Calculated properties

crystal & case & theory & remark & resistivity added by grain-boundary scattering (10 nm wide trench) [μΩ cm] & resistivity added by grain-boundary scattering (20 nm wide trench) [μΩ cm] \\
\hline
polycrystalline C11b MoSi2 interconnect line with no liner & trench twice as deep as wide, 295 K, diffuse walls, grains as long as the conductor is wide & r2SCAN + a Boltzmann-Landauer line model & not checked against measurements; some of the line model's inputs missed their lab checks; the grain boundaries' resistance may depend on the cell; the grain boundaries' resistance may not be converged & 305 & 152 \\